With HSE06 on r2SCAN geometries, we obtain for an O atom (bonded to 1 In and 3 Zn; 2.70 Å from the defect) at an O vacancy (charge +2; the missing O was bonded to 2 In and 2 Zn; nearest metals Zn at 2.3 Å, Zn at 2.4 Å, In at 2.5 Å, In at 2.6 Å and Zn at 2.9 Å) in a-InZnO (In:Zn = 1:3) (remark: such values missed their lab check; a learned potential made the glass) a quadrupole coupling C_Q of ¹⁷O of 1.97 MHz.

Calculations on perovskite PbTiO3 with 1 Zr for Ti in 8 formula units (stress-free, space group P4mm, pseudocubic axes a ≤ b ≤ c) with PBEsol on r2SCAN+rVV10 geometries (remark: this method missed its lab check; functionals give different forms of the perovskite cell) yield an optical permittivity along a of 7.15, an optical permittivity along b of 7.15 and an optical permittivity along c of 6.65.

With rev-vdW-DF2, we obtain for the reaction CH3CO* → CH3C* + O* on Al/Cu-terminated η2-CuAl(001) (axes b < c < a) (remark: not checked against measurements) a reaction energy (each species adsorbed separately) of -0.41 eV.

With PBEsol ΔSCF on r2SCAN+rVV10 geometries, we obtain for a surface O atom (bonded to 2 Si, and to Hf of the adsorbate; 1.5 Å below the adsorbate-free surface's top heavy atom) beside intact adsorbed Hf(OEt)4 on amorphous SiO2 with a surface Si-CH3 density of 4.1 nm⁻² (adsorbed at an areal density of 0.34/nm²) (remark: its lab check passed, but had no case like this; one small patch, and a learned potential made the glass) a core-level O 1s binding energy (from the vacuum level of the adsorbate-free surface, calibrated to one measured line) of 537.31 eV and a core-level O 1s binding-energy shift (relative to the substrate's own line) of 0.01 eV.

With PBEsol on r2SCAN+rVV10 geometries, we obtain for an antipolar o-HfO2 (001) film (Pbca, freestanding, 6 cation layers thick) (Miller indices referred to a 10.0 × 5.2 × 5.0 Å cell, clean surfaces, 2 Y substituting for Hf and 1 O vacancy per 52 Å² cell, dopants in the central layers) (remark: not checked against measurements; includes a rearrangement of a face) a solution energy (taking up bixbyite Y2O3 and giving off monoclinic HfO2) of 0.313 eV per Y and a magnitude of the change on doping in the vacuum-level step of 1.08 eV.

Calculations on an O atom (in OH; bonded to H, and to 2 Hf of the surface) of reacted H2O (split into OH (on Hf) and H (on N)) on aminated (001) surface of monoclinic HfO2 with 3.8 bridging NH2 and 3.8 bridging OH groups per nm² (adsorbed at an areal density of 0.95/nm²) with PBEsol ΔSCF on r2SCAN+rVV10 geometries (remark: not checked against measurements; the surface is metastable, as it has a lower form; other products may be lower) yield a core-level O 1s binding-energy shift (relative to O bonded to 2 H in gaseous H2O) of -3.99 eV.

With r2SCAN+rVV10 with HSE06 band edges, we obtain for Sn on Cd's site in Mg3CdTe4 (P-43m) (an ordered alloy) (remark: such peaks were too low in GaN) an emission peak if radiative (electron capture at charge +1) of 1.15 eV.

With transition-state theory with Eckart tunneling on ωB97M-V//ωB97X-D3(BJ), we obtain for the gas-phase abstraction Rh(MeCp)(chd) + CH3 → Rh(cyclo[C(CH2)CHCHCHCH])(chd) + CH4 (chd: 1,3-cyclohexadiene) (remark: not checked against measurements) a log10 of the reaction probability per collision (100 °C, high-pressure limit) of -9.8, a log10 of the reaction probability per collision (200 °C, high-pressure limit) of -8.8, a log10 of the reaction probability per collision (300 °C, high-pressure limit) of -8.0 and a log10 of the reaction probability per collision (400 °C, high-pressure limit) of -7.5.

Calculations on an ordered monolayer of C6H6O (R-OH → RO* + H*, R = phenyl, H* on a surface anion) on clean AlN(10-10) surface (grafting density 3.24 molecules/nm², 1 per simulation cell) with BEEF-vdW on rev-vdW-DF2 geometries (remark: not checked against measurements) yield a reaction energy per molecule (from the uncoated surface and the gas, negative if favourable) of -3.53 eV.

Calculations on CO-precovered Ru(0001) (5.9 CO per nm²) with adsorbed HCOO (slab cell with a surface area of 1.02 nm²) with r2SCAN+rVV10//rev-vdW-DF2 (remark: the same calculation in rev-vdW-DF2 missed its lab check on clean surfaces) yield a formation energy (against H2O(g), CH4(g) and H2(g)) of 0.71 eV and a change in adsorption energy from the clean surface (positive if weaker) of -0.02 eV.

With HSE06 ΔSCF on r2SCAN+rVV10 geometries, we obtain for a Co atom (in C11H10Co2O5; bonded to 5 C and Co, and to Al of the surface) of the adsorbed product of the step CCTBA → CO* + C11H10Co2O5* (CCTBA dissociates at its Co-C bond) on pristine α-Al2O3(0001) (adsorbed at an areal density of 0.73/nm²) (remark: its lab check passed, but had no case like this; its calibration, in a metal, may not carry over; the product may have lower forms; less sure for a transition metal in a compound) a core-level Co 2p3/2 binding energy (from the vacuum level of the adsorbate-free surface, calibrated to one measured line) of 785.61 eV.

With r2SCAN+rVV10, we obtain for the reaction Ge-Ge + H2O → Ge-OH + H-Ge of one molecule with one Ge-Ge bond in amorphous GeSe network (at one 2.56 Å bond picked as typical, with the attacked Ge bonded to 1 Se and 2 Ge, and the leaving Ge to 1 Se and 3 Ge at angles of 98°, 128° and 132° to the bond, before the molecule comes) (remark: a learned potential made the glass) a Bader charge of the attacked Ge of 0.38 e and a Bader charge of the leaving Ge of 0.30 e.